First-principles data

Formula, Case, Functional, Remark, Result
a free-standing (011) film of 8 cation layers cut from polar orthorhombic (Pca21) Hf0.5Zr0.5O2, "polar axis c, Hf and Zr in alternate planes, with 1 × (3 O replaced by 2 N) on each face per 37 Å² cell", HSE06 on r²SCAN+rVV10 geometries, "not checked against measurements; includes the effect of the field from its faces' net charge; rough, as the bare film leaves this phase", "reaction energy ΔE of the bare slab with NH3, giving off H2O, per 3 O removed and 2 N incorporated (ΔE < 0 favourable) 4.570 eV"
"freestanding (011)-oriented HfO2 thin film 8 cation layers thick, cut from the ferroelectric orthorhombic Pca2_1 phase", "polar axis along c, 1 HF adsorbed on each surface per 37 Å² cell", LDA on r²SCAN+rVV10 geometries, "not checked against measurements; includes the effect of the field from its faces' net charge; it may have no barrier to the lower form; rough, as the bare film leaves this phase; only metastable", "integral adsorption energy per HF, starting from the uncovered film (negative for exothermic uptake) -1.870 eV"
substrate-free film of 3 cation layers cut parallel to (0001) from a wurtzite-type ZnO crystal (P63mc), "2×2 slab model with a 36 Å² cross section, F⁻/H⁺ added to the positive/negative side, 2 per side", PBEsol on r²SCAN+rVV10 geometries, "not checked against measurements; rough, as the bare film leaves this phase", "reaction energy relative to the bare film per pair of charges added to the surfaces, with uptake of HF (negative if favorable) -1.342 eV"
"freestanding (011)-oriented ZrO2 thin film 8 cation layers thick, cut from the ferroelectric orthorhombic Pca2_1 phase", "polar axis c, with 1 × (O added as a peroxide) on each face per 38 Å² cell, faces named by its polarization as cut", r²SCAN on r²SCAN+rVV10 geometries, "not checked against measurements; the film left that phase as it relaxed, and what it became depends on the search; rough, as the bare film leaves this phase", reaction energy per O added to the bare film as a peroxide from O2 (negative if favourable) 0.188 eV
a free-standing (0001) film of 2 cation layers cut from wurtzite (P63mc) GaN, "2×2 cell, with 1 × (N³⁻ added on the positive face and N³⁻ taken off on the negative face) per 35 Å² cell, faces named by its polarization as cut", LDA on r²SCAN+rVV10 geometries, "not checked against measurements; the film left that phase as it relaxed, and what it became depends on the search; the phase may yet survive in DFT; rough, as the bare film leaves this phase", per-pair energy of adding charges to the surfaces of the bare film (negative means energetically favourable) 4.692 eV
substrate-free film of 3 cation layers cut parallel to (0001) from a wurtzite-type AlN crystal (P63mc), "2×2 cell, with 1 × (N³⁻ added on the positive face and N³⁻ taken off on the negative face) per 33 Å² cell", r²SCAN on r²SCAN+rVV10 geometries, "not checked against measurements; unsure, as the film's gap is nearly or fully closed in r2SCAN+rVV10; rough, as the bare film leaves this phase", per-pair energy of adding charges to the surfaces of the bare film (negative means energetically favourable) 6.308 eV